DFT results

## chalcopyrite BeGeN<sub>2</sub>, (110)-oriented surface
r2SCAN meta-GGA results
VBM depth below vacuum: 6.19 eV